Calculated properties

When the fcc Ag Σ9[1-10](111)/(-1-15) ATGB is calculated with r²SCAN, the shortest Ag-Ag distance is 2.77 Å.